Calculated properties

WC gives the Sr3As2(0001) surface (space group P-3m1) (20.2 Å thin film) a VBM depth below vacuum of 2.32 eV.
PBEsol predicts that the (100) surface of Na3Tl2Br5 (space group C2/m) (6.3 Å film) has a VBM depth below vacuum of 6.10 eV.
MS-PBEl gives the IrKS2(11-20) surface (space group P-3m1) (7.3 Å thin film) a VBM depth below vacuum of 3.33 eV.
optB86b-vdW predicts that the SnIn2Br2I2(110) surface (space group C2/m) (12.4 Å thin film) has a VBM depth below vacuum of 5.65 eV.
HISS predicts that the (010) surface of Rb2Cd2OSe2 (space group C2/m) (6.4 Å film) has a VBM depth below vacuum of 5.29 eV.
r2SCAN+D4 gives the In5N3As2(11-20) surface (space group R-3m) (3.5 Å thin film) a VBM depth below vacuum of 5.19 eV.
r2SCAN gives the AlGaSrSe4(101) surface (space group P4/nbm) (7.2 Å thin film) a VBM depth below vacuum of 5.92 eV.
MS0 gives the (010) surface of Ag2SnSe3 (space group Fdd2) (6.4 Å film) a VBM depth below vacuum of 5.28 eV.